An ultrathin sheet of ordered Sn₀.₅Ge₀.₅Se was studied in DFT (PBEsol), where its ionization energy equals 4.28 eV.

Within r2SCAN+rVV10, trigonal MnPbTeO₆ (11-20) (P312, No. 149) (10.2 Å thick) (remark: not the ground state) is found to have an ionization energy of 6.59 eV.

An ultrathin sheet of monoclinic MnPdO₄ (C2/m, No. 12) (2-layer) was studied in HSE06 hybrid DFT (remark: not the ground state), where its ionization energy equals 9.08 eV.

orthorhombic BeHgS₂ (100) (Pna2₁, No. 33) (12.8 Å thick) was studied in DFT (PBEsol), where its ionization energy equals 6.05 eV.

monoclinic InGaSe₃ (010) (Cc, No. 9) (6.0 Å thick) was studied in r2SCAN+D3(BJ)-ATM, where its ionization energy equals 6.06 eV.

An ultrathin sheet of monoclinic Sb₂S₃ (P2₁/c, No. 14) (4-layer) was studied in HISS, where its ionization energy equals 6.54 eV.

polar orthorhombic ZrO₂ (110) (3.6 Å thick) was studied in r2SCAN meta-GGA, where its ionization energy equals 6.08 eV.

monoclinic AcCN₂F (010) (P2₁/m, No. 11) (6.2 Å thick) was studied in HISS, where its ionization energy equals 5.80 eV.

trigonal SrSiV₂O₈ (10-10) (P-3, No. 147) (13.8 Å thick) was studied in BEEF-vdW, where its ionization energy equals 8.57 eV.

Within HSEsol, monoclinic InSb₃Se₆ (010) (P2₁/m, No. 11) (6.1 Å thick) (remark: doubtful) is found to have an ionization energy of 5.03 eV.

Within DFT-LDA, the (10-10) surface of Pb3CdS2Se2 (R-3m) (3.6 Å film) is found to have an ionization energy of 4.77 eV.

monoclinic RbSnCl₃ (100) (P2₁/m, No. 11) (22.0 Å thick) was studied in r2SCAN meta-GGA, where its ionization energy equals 6.05 eV.

triclinic InSb₂Se (100) (P-1, No. 2) (8.0 Å thick) was studied in DFT-LDA, where its ionization energy equals 5.11 eV.

A sheet of TaMoSe4 was studied in r2SCAN+SOC, where its ionization energy equals 5.48 eV.

A film with its surfaces parallel to the (010) planes of TiTaO₄ (~11 Å thick, indexed on the ordered crystal's axes, outermost O replaced by S) was studied in HSE06 hybrid DFT, where its ionization energy equals 6.21 eV.

Within HSEsol, monoclinic LiPoO₂Br (001) (P2₁/m, No. 11) (14.4 Å thick) is found to have an ionization energy of 6.58 eV.

Within HISS, monoclinic Sr₂CuP₂O₈ (001) (C2/m, No. 12) (6.3 Å thick) (remark: not the ground state) is found to have an ionization energy of 7.86 eV.

monoclinic InGa₂P₃ (100) (C2/m, No. 12) (6.0 Å thick) was studied in DFT-LDA, where its ionization energy equals 4.87 eV.

monoclinic Li₂Ba₂ThS₅ (100) (C2/m, No. 12) (12.0 Å thick) was studied in HSEsol, where its ionization energy equals 5.39 eV.

Within DFT-LDA, orthorhombic BaHOBr (010) (Pnma, No. 62) (8.6 Å thick) is found to have an ionization energy of 6.40 eV.

orthorhombic FrLi₂As (010) (Pmmn, No. 59) (17.6 Å thick) was studied in r2SCAN+D3(BJ)+SOC, where its ionization energy equals 2.64 eV.

Within HSE06 hybrid DFT, monoclinic In₂GaP₂Sb (010) (Cm, No. 8) (8.4 Å thick) is found to have an ionization energy of 5.34 eV.

A neutral Se vacancy (site 7 of 8) in a sheet of Mo5Se8Te2 (30-atom cell) was studied in DFT (PBEsol), where its ionization energy equals 5.17 eV.

Within PBEsol+D3, tetragonal Rb₄OBr₂ (100) (I4/mmm, No. 139) (13.5 Å thick) is found to have an ionization energy of 1.86 eV.

Within WC, an ultrathin sheet of ordered BiSbTe₁.₅Se₁.₅ is found to have an ionization energy of 5.30 eV.

Within DFT (PBEsol), monoclinic ordered Ge₀.₇₅Si₀.₂₅ (100) (P2₁/m, No. 11) (hydrogen-terminated film, 13.7 Å thick) is found to have an ionization energy of 4.31 eV.

Within DFT (PBEsol), monoclinic CsTlTeSe₂ (010) (C2/m, No. 12) (8.1 Å thick) is found to have an ionization energy of 3.90 eV.

orthorhombic AgInS₂ (100) (14.0 Å thick) was studied in r2SCAN meta-GGA, where its ionization energy equals 5.93 eV.

Within r2SCAN meta-GGA, monoclinic CuP₂ (001) (P2₁/c, No. 14) (13.7 Å thick) is found to have an ionization energy of 5.41 eV.

The (100) surface of AgNbSe3 (Cmcm) (6.9 Å film) was studied in r2SCAN meta-GGA, where its ionization energy equals 5.62 eV.

Within DFT-LDA, an ultrathin sheet of tetragonal PbZnO₂ (P4mm, No. 99) (1 monolayer) (remark: doubtful) is found to have an ionization energy of 3.74 eV.

The (100) surface of Cs2PtH4 (P42/mnm) (6.1 Å film) was studied in DFT (PBEsol), where its ionization energy equals 4.28 eV.